DFT results

Crystal	Space group	System	Theory	Magnetic moment per atom [μ_B/atom]
lanthanum copper fluoride LaCu2F6	C2/m, monoclinic	(010) slab, 4.1-Å-thick slab	HSE06	0.1
(101)-oriented Gd2O2Te surface	I4/mmm, tetragonal	3.7-Å-thick slab	PBEsol+SOC	2.8
Ir2O2F3	-	(001)-oriented film, thickness ≈ 11 Å, indices referred to the ordered cell, Cl substituted for the outermost F	LDA	0.1
(10-10)-oriented intermetallic Fe2CoNi3 surface	P-3m1, trigonal	4.3-Å-thick slab	PBEsol	1.6
chromium boride CrB2	R-3m, rhombohedral	(11-20) slab, 7.2-Å-thick slab	r2SCAN	0.2
nickel telluride Ni8Te	I4/mmm, tetragonal	(001) slab, 3.6-Å-thick slab	r2SCAN	0.5
intermetallic Pt3Ni2Au	P4/mmm, tetragonal	-	LDA	0.3
intermetallic Co7Ag3	Amm2, orthorhombic	-	PBEsol	1.1
VCu3O6	Cmc21	(100) surface, 7.9 Å film	r2SCAN	0.2
intermetallic Ni4Au3	I4/mmm, tetragonal	-	PBEsol	0.3
hafnium titanium vanadium oxide HfTiV2O8	Cmmm, orthorhombic	-	HSE06	0.2
(110)-oriented intermetallic Zr5RuCo4 surface	P4/mmm, tetragonal	6.7-Å-thick slab	HSE06	0.3